{"compound": "grain-boundary diffusion of Pd along the Σ11 (113)[1-10] symmetric tilt boundary of fcc Cu", "method": "RPBE", "remark": "the same calculation in r2SCAN missed its lab check", "migration barrier of the pair of substitutional Pd and a vacancy on Cu sites (along [1-10]) [eV]": 0.39, "migration barrier of the pair of substitutional Pd and a vacancy on Cu sites (along [33-2]) [eV]": 0.79}
{"compound": "Pd diffusion along the coincidence interface of Cu(111) with Ru(0001)", "system": "matched at 13:12 surface cells, rotated by 16.1°, Ru strained by -2.7% and -2.7%", "method": "RPBE", "remark": "the same calculation in r2SCAN missed its lab check; an idealized interface", "migration barrier of the pair of substitutional Pd and a vacancy on Cu sites (along [-101]) [eV]": 0.75, "migration barrier of the pair of substitutional Pd and a vacancy on Cu sites (along [1-21]) [eV]": 0.75}